Calculated properties

With r2SCAN+rVV10//rev-vdW-DF2, we obtain for the surface reaction HF(ads) → F(ads) + H(ads) on Si-terminated C49-phase TiSi₂(021) (a < c < b setting) (remark: the same calculation in rev-vdW-DF2 missed its lab check) a transition-state energy relative to the adsorbed reactant of 0.03 eV and a transition-state energy referenced to the vapor-phase reactant of -0.23 eV.
With r2SCAN+rVV10//rev-vdW-DF2, we obtain for Mo(NH₃)(CO)₃* → Mo(CO)₃* + NH₃* on the Mo/N-terminated β-Mo₂N(001) surface (remark: the same calculation in rev-vdW-DF2 missed its lab check) a transition-state energy relative to the adsorbed reactant of 0.95 eV.
With r2SCAN+rVV10//rev-vdW-DF2, we obtain for dissociation of adsorbed AlH(CH₃)₂Br into Al(CH₃)₂Br* and H* on Al-terminated Al₃Ta(110) (remark: the same calculation in rev-vdW-DF2 missed its lab check) a transition-state energy relative to the adsorbed reactant of 0.23 eV.
Calculations on the bond scission of adsorbed Al(CH₃)₃F that gives Al(CH₃)₂F* and CH₃* on the Al-terminated (100) surface of RuAl with rev-vdW-DF2 (remark: this method missed its lab check; the saddle has no imaginary mode on a rigid slab) yield a transition-state energy relative to the adsorbed reactant of 0.09 eV.